We ran DFT-r2SCAN on LaNiCuSi (space group P-6m2) and found that its theoretical band gap is 0.00 eV.

We ran TPSS on hexagonal PdAg (space group P$\bar{6}$m2) and found that its volume is 15.9 Å³ per atom.

When PbCdSn2Se4 (space group Pmmm) (+1.12% shear strain between [100] and [010]) is calculated with DFT-r2SCAN (remark: without LO-TO splitting), the highest zone-center phonon frequency is 149 cm⁻¹.

When monoclinic CuAgGa$_{2}$O$_{4}$ (space group P2/m) is calculated with DFT-r2SCAN, the shear modulus (Hill average) is 57.59 GPa, the Young's modulus (Hill average) is 154.9 GPa, the highest zone-centre vibration of the computed cell is 695.9 cm⁻¹, the energy of mixing from CuGaO2 and AgGaO2 in the R-3m structure is 14.98 meV/atom, the Poisson's ratio (Hill average) is 0.345 and the longitudinal speed of sound in a polycrystal is 5.994 km/s.

When tetragonal K$_{2}$TlVSe$_{4}$ (space group I$\bar{4}$2m) (at 1.5 GPa) is calculated with DFT-PBEsol, the lowest optical phonon at the zone centre (negative if imaginary) is 43.98 cm⁻¹.

We ran TM on tetragonal WPt$_{2}$Cu (space group P4/mmm) (ε$_{biax}$ = +1.5% in the (100) plane) and found that its volume is 14.5 Å³ per atom.

We ran DFT-PBEsol on tetragonal Pd$_{2}$AuCu$_{3}$ (space group P4/mmm) and found that its resistivity times mean free path, ρλ (along c) is 13.81 10⁻¹⁶ Ω m².

We ran B1WC on MgZnHfTiN4 (space group P2/m) (+2.4% biaxial strain in the (001) plane, other dimensions held) and found that its theoretical smallest direct gap is 1.867 eV.

We ran TASK on Mg2Zn3SSe4 (space group R3m) and found that its hole mass (harmonic mean over directions) is 0.519 m_e.

When tetragonal Ta$_{3}$Mo$_{5}$ (space group P4/mmm) is calculated with PET-MAD-S 1.6 (machine-learned potential), the lowest optical phonon at the zone centre (negative if imaginary) is 64.03 cm⁻¹.

When Al$_{6}$GaInN$_{8}$ (space group No. 156) is calculated with DFT-PBEsol, the bulk modulus is 188 GPa.

We ran DFT-r2SCAN on diamond-cubic Ge (at 2 GPa) and found that its mean lattice thermal conductivity at 300 K is 65.78 W/(m K) and its mean lattice thermal conductivity at 300 K with a single isotope of each element is 74.67 W/(m K). Measurements on Ge (Fd-3m) at ambient pressure find a thermal conductivity of 0.63 W/(cm K).

When trigonal KLiPdCl$_{6}$ (space group P312) is calculated with PET-OMat-S (machine-learned potential), the bulk modulus is 14 GPa.

When cubic Na$_{2}$CdZnF$_{6}$ (space group Fm$\bar{3}$m) is calculated with HLE17 (remark: doubtful), the hole mass (harmonic mean over directions) is 1.186 m_e.

When Na2PtP2 (space group Cmcm) is calculated with DFT-PBEsol, the formation energy is -0.45 eV per atom.

When orthorhombic Hf$_{2}$CoN (space group Cmcm) is calculated with DFT-HSE06, the density of states within about 0.2 eV of the Fermi level is 0.372 states/eV per atom.